Computed values

An O atom (bonded to 1 In at 2.08 Å and 2 Hf at 2.08 to 2.21 Å; 1.0 Å into the amorphous HfO2 from the interface) in a stack of amorphous HfO2 on amorphous InGaZn4O7 was studied in PBEsol ΔSCF on HSE06 geometries (remark: atoms' shifts narrowly missed their lab check; one small model of the interface), where its O 1s core-level shift with respect to the mean binding energy in the a-HfO<sub>2</sub> interior equals -0.25 eV, its O 1s BE shift due to initial-state effects, relative to the average BE inside the a-HfO<sub>2</sub> layer equals -0.08 eV and its O 1s binding-energy shift due to final-state effects (reference: average line inside the amorphous HfO<sub>2</sub> film) equals -0.17 eV.
Within r²SCAN+rVV10, the reaction Ge-Ge + HCl → Ge-Cl + H-Ge of one molecule with one Ge-Ge bond in GeSe (amorphous) (single Ge–Ge bond (2.58 Å) chosen for a low TS energy, attacked Ge with 3 Se and 1 Ge neighbours, leaving Ge with 1 Se and 2 Ge neighbours at angles of 93° and 97° to the bond) (remark: this method missed its lab check on reaction energies; a learned potential made the glass; the attacked bond doesn't fully break) is found to have a reaction Gibbs energy at 25 °C and 1 bar partial pressure of each gas of 0.74 eV, a reaction Gibbs energy at 400 °C and 1 bar partial pressure of each gas of 1.33 eV and a reaction Gibbs energy at 900 °C and 1 bar partial pressure of each gas of 2.08 eV.
Y<sub>Zr</sub>–F<sub>O</sub> in ZrHfO<sub>4</sub> (No. 7) (polar orthorhombic phase, Hf and Zr in alternate (001) planes, charge +1, spin 1/2, on the O site with 1 Hf and 2 Zr at a mean 2.11 Å, about C1 symmetry, nucleus: O with 2 Hf at 2.09 to 2.13 Å and 1 Zr at 2.19 Å, 2.7 Å from the atom with the most spin) was studied in r²SCAN on HSE06 geometries (remark: a lower, rearranged state exists; in a test radical the isotropic part was over 25% off the all-electron value), where its isotropic ¹⁷O HFCC equals -10.5 MHz and its ¹⁷O anisotropic hfi parameter (A∥ − a)/2 equals -10.3 MHz.
H<sub>2</sub> on the (111) surface of iridium precovered with 7.8 CO species per nm² (lateral cell area: 1.03 nm²) was studied in RPBE//rev-vdW-DF2 (remark: the same calculation in rev-vdW-DF2 missed its lab check on clean surfaces), where its adsorption energy, with more negative values meaning stronger binding equals 0.00 eV and its change in adsorption energy relative to the clean surface (positive = weaker binding) equals -0.02 eV.
Within r2SCAN, an In atom (bonded to 5 O and 1 H; to 6 O without the defect; 2.31 Å from the defect) at an O vacancy holding one H (charge +1; as H on metal; the missing O was bonded to 2 In and 2 Ga; nearest metals Ga at 1.9 Å, Ga at 2.4 Å, In at 2.4 Å, In at 2.8 Å and In at 3.4 Å) in amorphous In-Ga-Zn-O (In:Ga:Zn = 2:3:1) (remark: such values missed their lab check, which had only other elements; a learned potential made the glass) is found to have a ¹¹⁵In quadrupolar coupling constant C_Q of 154 MHz and an EFG asymmetry parameter η of 0.56.
An O atom (bonded to 1 Ga and 3 Zn; 3.07 Å from the defect) at an O vacancy holding one H (charge -1; as H on metal; the missing O was bonded to 4 Zn; nearest metals Zn at 1.7 Å, Zn at 2.0 Å, Zn at 2.3 Å, Zn at 2.7 Å and Zn at 3.3 Å) in amorphous GaZnO_x (Ga/Zn = 1/2) was studied in r2SCAN (remark: not checked against measurements; a learned potential made the glass; it may ionize in a larger cell; metals trap two of the electrons, and in HSE06 such forms are almost never as stable as charge +1; includes a lasting rearrangement of the glass; without the cell's charged background, about 0.2 eV higher per unit of positive charge; with the core hole its sign may differ), where its O 1s XPS binding energy shift (initial-state approximation) referenced to the mean of all O sites in the defect-free film equals 0.08 eV and its initial-state O 1s core-level shift (CLS) from the same atom's binding energy in the pristine structure equals -0.08 eV.
The point defect Be<sub>C</sub> in 4H-SiC (4H polytype, charge +1, spin 3/2, on the quasi-cubic site of C, about C3v symmetry, nucleus: Si with 4 C at 1.87 to 1.90 Å, 4.76 Å from the atom with the most spin, mean of 3 alike) was studied in DD-PBE0 on HSE06 geometries (remark: this charge is never the stable one), where its local spin population from Voronoi analysis equals 0.016 electrons.
Within HSE06, N<sub>O</sub>–Al<sub>Si</sub> in zircon-type HfSiO<sub>4</sub> (charge +3, spin 1/2, about C1 symmetry, nucleus: N with 1 O at 1.16 Å, part of the defect and with the most spin) is found to have a smallest-magnitude principal value of the ¹⁴N hyperfine tensor of -19.5 MHz, a ¹⁴N A-tensor eigenvalue of intermediate magnitude of -23.9 MHz, an A(¹⁴N) principal value (largest in magnitude) of 105 MHz and a part of the ¹⁴N hyperfine constant a<sub>iso</sub> due to core-electron spin polarization of -42.9 MHz.
Within HSE06 ΔSCF on r²SCAN geometries, an In atom (neighbours O at 2.09, 2.12, 2.17 and 2.19 Å; H at 1.80 Å; nearest metal In at 3.29 Å; 1.8 Å from the defect) at an O vacancy holding one H (charge -1; as H on metal; the missing O was bonded to 3 In and 1 Zn; nearest metals In at 2.0 Å, Zn at 2.4 Å, In at 2.4 Å, In at 2.5 Å and Zn at 2.9 Å) in amorphous In-Ga-Zn-O (In:Ga:Zn = 2:1:3) (remark: not checked against measurements; a learned potential made the glass; metals trap two of the electrons, and in HSE06 such forms are almost never as stable as charge +1; includes a lasting rearrangement of the glass; without the cell's charged background, about 0.2 eV higher per unit of positive charge) is found to have an In 3d chemical shift in binding energy, referenced to the average of all In sites in the defect-free film of 0.40 eV.
Al-doped ZnTe (F-43m, 2.8×10²⁰ cm⁻³, 1.56% of Zn sites substituted) (periodically arranged neutral impurities, cell dimensions from r2SCAN+rVV10 for the undoped crystal, no spin-orbit interaction) was studied in r2SCAN (remark: the same calculation in HSE06 missed its lab check; the sampled k-points may miss some valleys), where its height of the Fermi level above the valence band top equals 2.328 eV, its blue shift of the absorption edge equals 0.516 eV, its electron effective mass from the plasma frequency equals 0.235 mₑ and its unscreened plasma frequency equals 1.28 eV.
Gd on Al's site in Ga3AlP4 (P-43m) (an ordered alloy, with the pure elements as reservoirs) was studied in HSE06 (remark: the guest's 4f shell is frozen; not checked against measurements), where its formation energy (E<sub>F</sub> = E<sub>g</sub>/2) equals 0.53 eV, its most stable charge state with the Fermi level at midgap equals 0.00 e and its E<sub>f</sub>(q = 0, E<sub>F</sub> = E<sub>VBM</sub>) equals 0.53 eV.
Within rev-vdW-DF2, an adlayer of OH on the Al-terminated (110) facet of ZrAl<sub>3</sub> in the D0₂₃ structure (lateral cell area: 1.47 nm²) (remark: lies above a mixture of thinner and denser layers in rev-vdW-DF2) is found to have a work function for an areal density of 4.1 adsorbates per nm² of 3.30 eV and a q<sub>Bader</sub> per adsorbate (average, 4.1 nm⁻²) of -0.97 e.
the reaction HI* → H* + I* on Ru(0001) precovered with 1.3 PhEt per nm² (1.59 nm² cell, PhEt: ethylbenzene) was studied in harmonic transition-state theory on r²SCAN+rVV10//rev-vdW-DF2 (remark: the same calculation in rev-vdW-DF2 missed its lab check on clean surfaces' barriers; any barrier to entering the layer is left out), where its log10 of the reactive sticking coefficient at 300 °C, neglecting site blocking by the layer equals 0.0.
Within binary-encounter-Bethe (BEB) theory on G0W0 levels//ωB97X-D3(BJ), gaseous Ir(allyl)(CO)3 (name: (allyl)tricarbonyliridium) (remark: not checked against measurements) is found to have a total electron-impact ionization cross section at 70 eV of 23.4 Å², a total electron-impact ionization cross section at 100 eV of 23.2 Å², a total electron-impact ionization cross section at 200 eV of 19.0 Å², a total electron-impact ionization cross section at 500 eV of 11.5 Å² and a total electron-impact ionization cross section at 1000 eV of 7.03 Å².
Within ωB97X-D3(BJ), the formation of RhH(SH)Cl(CO) from RhCl(CO) and H<sub>2</sub>S by gas-phase oxidative addition is found to have a Hirshfeld partial charge on Rh in the reaction product of 0.35 e.
RuAl (Pm-3m) (in tension along [210], other stresses relaxed) was studied in r2SCAN (remark: past the first instability in r2SCAN), where its dilatation at 17.5% applied strain in tension equals 8.4 %, its dilatation at 19.1% applied strain in tension equals 9.0 %, its dilatation at 19.7% applied strain in tension equals 9.3 %, its dilatation at 20% applied strain in tension equals 9.4 %, its dilatation at 20.6% applied strain in tension equals 9.4 % and its dilatation at 21.2% applied strain in tension equals 8.2 %.
Within optB88-vdW//rev-vdW-DF2, the reaction SiH3N(CH3)2* → SiH2N(CH3)2* + H* on Si-terminated C54-TiSi2(111) precovered with 8.8 Br per nm² (1.36 nm² cell) (remark: the same calculation in rev-vdW-DF2 missed its lab check on clean surfaces' barriers; the surface itself rearranges; an adsorbed state may be short-lived; it may split as it lands; the layer has a lower arrangement that the search missed; the search may have missed a lower arrangement of the layer; may include a further rebuilding of the surface; the layer is metastable) is found to have an activation energy from the adsorbed reactant of 1.48 eV.
The reaction O-H* + Ti(NMe2)4 → O-Ti(NMe2)3* + HNMe2 (first ligand exchange) on monoclinic ZrO<sub>2</sub>(-111) surface, hydroxylated to 2.3 terminal OH nm⁻² and 2.3 bridging OH nm⁻², with 2.3 H<sub>2</sub>O nm⁻² (lateral cell area of 1.33 nm²) was studied in rev-vdW-DF2//r²SCAN+rVV10 (remark: r2SCAN+rVV10 missed its lab check on barriers; a barrierless path may exist; a lower path may exist), where its activation energy with respect to the adsorbed reactant equals 0.15 eV, its transition-state energy relative to the separated reactants equals -0.67 eV, its barrier for the back reaction of the adsorbed products equals 0.40 eV and its overall energy barrier including desorption (largest rise from any state to a later one) equals 0.15 eV.
The band of the torsion of OH bonded to Si (mixed with the bend of OH bonded to Ta; the higher in wavenumber of 2 such; one mode per cell) at the reacting site before the step Ta-O-H* + HfCl4 → Ta-O-HfCl3* + HCl (earlier: TaCl5 binds at O-H and loses Cl as HCl, then H2O replaces the grafted group's Cl with OH, releasing HCl (four times)) on alpha-cristobalite SiO<sub>2</sub> (101) surface carrying 4.9 × 10¹⁴ single silanols/cm² (A<sub>cell</sub> = 1.6 nm²) was studied in r²SCAN+rVV10 (remark: such values missed their lab check in r2SCAN+rVV10), where its vibrational frequency in the harmonic approximation equals 974 cm⁻¹ and its harmonic freq. (deuterated, H → D) equals 722 cm⁻¹.
An O atom (bonded to 1 In and 2 Ga at 1.84 to 2.13 Å) in amorphous InGaO_x (In/Ga = 1/2) (non-defective cell, melt-quench realization 6) was studied in r²SCAN with semicore states (remark: such values missed their lab check; a learned potential made the glass), where its ¹⁷O quadrupolar coupling constant C_Q equals 5.20 MHz.
Within r²SCAN molecular dynamics, one impact of a neutral 25 eV Ar atom on hydroxylated monoclinic HfO<sub>2</sub>(-111) with 2.3 terminal OH and 2.3 bridging OH per nm², after 3.1 exchanges per nm² of OH for Cl (incidence along the surface normal, impact parameter 0.33 Å with respect to Hf at 1.4 Å depth and 1.66 Å with respect to O at 0.9 Å depth, surface temperature 0 K, depth counted downward from the top host atom) (remark: one trajectory, not a mean) is found to have a potential energy change ΔV at 132.5 fs along the trajectory of 7.38 eV and a potential energy change ΔV at 254 fs along the trajectory of 5.72 eV.
The band of the antisymmetric Mo-O stretch of O bonded to Ga and Mo (mixed with the Ga-O stretch of O bonded to Ga and Mo; one mode per cell) at the reacting site after the step MoO2Cl2 → MoO2Cl* + Cl* on clean β-Ga<sub>2</sub>O<sub>3</sub>(010) surface (A<sub>cell</sub> = 1.4 nm²) was studied in rev-vdW-DF2 (remark: such values missed their lab check in r2SCAN+rVV10; other bonds also changed, which the equation doesn't show; the product may have lower forms), where its vibrational frequency in the harmonic approximation equals 806 cm⁻¹.
Within r2SCAN, interstitial H near SiO<sub>2</sub>-covered polar faces of Al<sub>0.25</sub>Ga<sub>0.75</sub>N (2.4 Å into the amorphous SiO2 from interface 1, the metal face, (0001), of Al0.25Ga0.75N against SiO2, bonded to 1 O at charge +1, bonded to 1 Al + 1 Si at charge -1) (remark: one site in one model; shallow levels aren't counted; its depth differs with its charge) is found to have a thermodynamically stable charge state for E<sub>F</sub> at the Al<sub>0.25</sub>Ga<sub>0.75</sub>N valence band maximum of 1 e and a thermodynamically stable charge state at E<sub>F</sub> = E<sub>CBM</sub> in Al<sub>0.25</sub>Ga<sub>0.75</sub>N of -1 e.
Within r²SCAN+rVV10, a single Al adatom at a close-packed step of Pt(100) (remark: the program warned about an electronic state) is found to have a minimum Pt distance at the step's foot of 2.44 Å, a Bader partial charge at the base of the step of 1.90 e and a size of the Hirshfeld local spin moment at the step foot of 0.00 μB.